## Ba4GeO3 (P21/m)
r2SCAN meta-GGA results
ρ: 5.73 g/cm^3
E_compound − E_competing phases: 34 meV atom⁻¹
atomization energy per atom: 4.78 eV/atom
Fermi-level density of states: 0.18 per eV per atom

## Nb2Co3Ge (P63/mmc), (10-10) surface
r2SCAN meta-GGA results
work function φ: 4.67 eV

## Cr4Sb2O9 (C2/c)
r²SCAN+U results
bulk modulus: 127 GPa

## (02-27)-oriented Ti3Al25 surface (R-3m)
r2SCAN meta-GGA results
work function φ: 4.20 eV

## RbKSi2 (P23)
DD-r²SCANH with spin-orbit coupling results
calculated VBM–CBM gap: 2.29 eV

## (1 1 0)-oriented GaN surface (Pm-3n), slab: large
the study of adsorption in HSE06+D4 (starting from r²SCAN's structures) results
ΔE_ads of H (HSE06-D4): -0.63 eV

## D03 FeCo3
r2SCAN meta-GGA results
V/N: 11.2 A^3/atom

## Ca4Bi9CdSbO30 (P3)
r²SCAN+rVV10 results
V/N: 14.3 A^3/atom

## CsTa3Se3 (P63/m)
r2SCAN meta-GGA results
total magnetic moment per atom: 0.00 Bohr magnetons per atom

## hexagonal Mn3Ga
r2SCAN meta-GGA results
maximum atomic magnetic moment μ_max: 3.76 μB
spontaneous magnetization: 0.77 T
magnitude of the spin polarization at the Fermi level: 5 %
energy of the lowest non-ferromagnetic order relative to the ferromagnetic state: -94 meV per magnetic atom
lab value: ordered moment = 2.4 μB (D0_19, for Mn); Mn3Ga (D0_19, P63/mmc): saturation magnetisation = 0.0591 T (300 K, sputtered film on Ru (0001))

## Y8AuIn7O24 (P-1)
r²SCANh results
V/N: 13.0 A^3/atom

## FeInGaO4 (P2/m)
r²SCAN+U results
V/N: 11.9 A^3/atom

## (1 1 1)-oriented cubic CaF2 surface
r2SCAN meta-GGA results
surface energy per unit area: 0.49 J m⁻²
lab value: surface energy = 0.45 J/m² (fluorite, single crystal, (111) face, cleavage)

## Mn3Al2Te6 (P-31c)
r2SCAN meta-GGA results
calculated VBM–CBM gap: 0.00 eV

## Rb12Zn17SnS24 (C2), lithium on the zinc site
derived from HSE06, and from the study of a defect (r²SCAN, against HSE06's band edges, with one trapped carrier's self-interaction removed) results
energy separation between the dopant's acceptor level and the closer band edge: 1.23 eV

## Ti6Ni17Ge4Si3 (I4mm), neutral Ni vacancy
DFT (PBEsol) results
change in total cell magnetization due to one vacancy: 0.00 μB